{"formula": "strontium aluminum selenide SrAl2Se4", "sg": "#97", "xc": "PET-OMat-S+D3(BJ) (machine-learned potential)", "formation enthalpy [eV atom⁻¹]": -1.24}
{"formula": "Cd2HgCu2S5", "sg": "R3m", "xc": "optB86b-vdW", "remark": "doubtful: it includes the strain energy of another functional's geometry", "formation enthalpy [eV atom⁻¹]": -0.35}